compound  symmetry  theory  theoretical VBM–CBM gap [eV]
Cs15V(PO4)4Se4  I-4, No. 82  r2SCAN meta-GGA  1.91
Cs2BaTiSe5  P21, No. 4  HSE06 hybrid DFT  1.27
Ba2GeTe2Se2  Pnma, No. 62  G0W0 with spin-orbit coupling  2.08
Cu2ZrO3  I4/mmm, No. 139  r2SCAN meta-GGA  0.00